{"compound": "hexagonal In₃ZnPt₂Y₃", "space_group": "P6̄2m", "method": "r²SCAN", "bulk modulus B0 [GPa]": 96}
{"compound": "tetragonal IrRh₂Mg₅", "space_group": "I4/mmm", "method": "r²SCAN", "nearest-neighbour Mg–Ir distance [Å]": 2.73, "smallest magnesium–magnesium separation d_min [Å]": 2.73, "nearest-neighbour Mg–Rh distance [Å]": 2.73}